r²SCAN gives monoclinic Mn3In2TeO12 in C2 a shear modulus of elasticity of 91 GPa and a Young's modulus of elasticity of 234 GPa.
r²SCAN predicts that CaAu5Si in P4/mmm has a shear modulus of elasticity of 9 GPa and a Young's modulus of elasticity of 26 GPa.
r²SCAN predicts that hexagonal GdBe4B in P6/mmm has a shear modulus of elasticity of 103.5 GPa and a Young's modulus of elasticity of 237 GPa.
r²SCAN predicts that monoclinic Ba2Pt10Ag2Hg5 in C2 has a shear modulus of elasticity of 41 GPa and a Young's modulus of elasticity of 111 GPa.
r²SCAN predicts that tetragonal PdIrSe2 in P42/m has a shear modulus of elasticity of 31 GPa and a Young's modulus of elasticity of 84 GPa.
r²SCAN+rVV10 predicts that tetragonal CuHg2GaTe4 in I-42m has a shear modulus of elasticity of 18 GPa and a Young's modulus of elasticity of 49 GPa.
r²SCAN+rVV10 gives orthorhombic RbTlPb2F6 in Pmc21 a shear modulus of elasticity of 9 GPa and a Young's modulus of elasticity of 24 GPa.
r²SCAN gives trigonal ScCu2C2 in P-3m1 a shear modulus of elasticity of 88.3 GPa and a Young's modulus of elasticity of 229 GPa.
r²SCAN predicts that trigonal HfBe2C2 in P-3m1 has a shear modulus of elasticity of 216.1 GPa and a Young's modulus of elasticity of 490 GPa.
Experiment gives LiYF4 (I41/a) a shear modulus of 32 GPa and a Young's modulus of 75 GPa (tetragonal, single crystal, 300 K). r²SCAN gives LiYF4 in I41/a a shear modulus of elasticity of 34 GPa and a Young's modulus of elasticity of 90 GPa.
GGA-PBE gives tetragonal Ti3Ni4Al in P4/mmm a shear modulus of elasticity of 36 GPa and a Young's modulus of elasticity of 100 GPa.
r²SCAN+U gives tetragonal VMoO5 in P4/n a shear modulus of elasticity of 29.4 GPa and a Young's modulus of elasticity of 65 GPa.